r²SCAN shifted to the HSE06 gap gives LiBaYS3 (space group Cmcm) a static refractive index n(0) of 2.24, a high-frequency dielectric constant ε_∞ of 5.02, a refractive index at 589 nm of 2.34, a long-wavelength refractive-index anisotropy of 0.051, a Δn at 589 nm of 0.065 and an Abbe coefficient of 16.

r²SCAN gives Ba2Au6AlBi (space group R-3m) a d_NN(Au–Al) of 2.48 angstrom, a d_NN(Au–Bi) of 2.96 angstrom and a d_NN(Ba–Au) of 3.48 angstrom.

r²SCAN predicts that InCuAgF6 (space group #15) has an effective hole mass 12° away from the [10−1] direction of 3.6 m_e, a m_h* (∥ b) of 5.2 m_e and an effective hole mass 19° away from the [101] direction of 23 m_e.

r²SCAN gives Y6P5 (space group #12) a R at λ = 450 nm of 36 %, a R at λ = 550 nm of 36 %, a R at λ = 633 nm of 34 % and a R at λ = 650 nm of 33 %.

r²SCAN+rVV10 gives SnAg12Te7 (space group #148) an E_hull of 80 meV atom⁻¹, a cohesive energy E_c of 2.97 eV/atom, a density ρ of 7.91 g cm⁻³ and an energy of formation including the spin-orbit interaction of -0.016 eV/atom.

HSE06 gives Mo3ScK3O12 (space group #29) a calculated bandgap energy of 5.55 eV.

r²SCAN+rVV10 gives Sr2PAt (space group #166) a valence-band hole effective mass within the ab plane of 2.6 m_e and a c-axis hole effective mass of 3.9 m_e.

r²SCAN+U gives Fe3TiP6O24 (space group #146) a d_NN(P–O) of 1.52 angstrom, a d_NN(Ti–O) of 1.93 angstrom and a d_NN(Fe–O) of 1.96 angstrom.

r²SCAN gives NiCa2C4 (space group #72) an average Bader charge of Ca of 1.50 e, an average Bader charge of Ni of 0.38 e and an average Bader charge of C of -0.84 e.

r²SCAN gives NiFeAs (space group #129) a m(Fe) of 2.75 μ_B, a m(Ni) of 0.09 μ_B and a m(As) of -0.05 μ_B.

r²SCAN+U gives CoZnCaF6 (space group #163) a density-of-states mass of conduction electrons of 12 m_e, an effective density of states in the conduction band at 300 K of 1e+21 cm^-3, an energy separation to the next conduction band of the same spin of 0.00 eV, a ΔE from CBM to opposite-spin CBM of 0.30 eV, a hole DOS mass m_dh of 28 m_e and a VB effective density of states at 300 K of 3.7e+21 cm^-3.

r²SCAN+rVV10 gives Cs2PbCl6 (space group Fm-3m) a shear modulus G of 8.4 GPa, a Young's modulus of 21.4 GPa, a negative ratio of transverse to axial strain of 0.27, a density ρ of 4.09 g cm⁻³, a bulk modulus (K) of 15.5 GPa and a universal anisotropy factor A_U of 0.60.

r²SCAN predicts that ZnNi4V (space group #12) has a bandwidth of hyperbolic dispersion of 0.00 eV and an average interband contribution to Im(ε) in the 800–2500 nm range of 54.

r²SCAN+rVV10 gives SrLaI5 (space group P21/m) a formation energy from the elements of -1.80 eV/atom.

r²SCAN predicts that Zn3AuIrNiZr3 (space group #174) has an unsigned quadrupole coupling constant (QCC) of Ni of 23.8 MHz, a frequency of the uppermost Ni NQR line of 11.9 MHz, a V_zz at the Zn nucleus of 2.84 ×10²¹ V/m², a η_Q(Zn) of 0.95, an unsigned quadrupole coupling constant (QCC) of Zn of 8.38 MHz and a frequency of the uppermost Zn NQR line of 2.23 MHz.

r²SCAN predicts that AuLaS2 (space group #57) has a stiffness matrix element C11 of 58.0 GPa, a stiffness matrix element C12 of 29.7 GPa, a stiffness matrix element C13 of 41.1 GPa, a stiffness matrix element C22 of 102 GPa, a stiffness matrix element C23 of 55.0 GPa and a stiffness matrix element C33 of 105 GPa.

r²SCAN+rVV10 gives Bi2ZnCa2 (space group #72) a Fermi-level density of states of 0.066 per eV per atom.

r²SCAN+U predicts that quadruple perovskite Cr4Cu3BiO12 (space group #204) has a real part ε_1 of the complex permittivity for 633 nm light of 6.5 and an imaginary relative permittivity (2nk) at 633 nm of 1.8.

r²SCAN+rVV10 predicts that Bi2Mg (space group #12) has a compression modulus of 35 GPa.

r²SCAN gives Sn2In3CoCa3 (space group #189) a largest magnetic moment from the spin density integrated over an atomic sphere of 1.36 μ_B.

r²SCAN+rVV10 gives RbNa2AsS4 (space group I-42m) an unsigned quadrupole coupling constant (QCC) of Na of 3.51 MHz, a frequency of the uppermost Na NQR line of 1.76 MHz, a V_zz at the As nucleus of 0.58 ×10²¹ V/m², a η_Q(As) of 0.00, an unsigned quadrupole coupling constant (QCC) of As of 4.35 MHz and a frequency of the uppermost As NQR line of 2.17 MHz.

r²SCAN predicts that La2Mg15In2 (space group R-3m) has an electron count per formula unit in the interstitial region of 12.55.

HSE06 gives TiPuBr6 (space group #12) a calculated bandgap energy of 2.39 eV.

r²SCAN predicts that ZrCrFe (space group Amm2) has a zirconium 4d occupation number per atom of 3.2, a normalized first moment of the occupied Zr 4d projected density of states about E_F of -1.86 eV, a chromium 3d occupation number per atom of 5.1, a normalized first moment of the occupied Cr 3d projected density of states about E_F of -2.04 eV, an iron 3d occupation number per atom of 6.7 and a normalized first moment of the occupied Fe 3d projected density of states about E_F of -2.74 eV.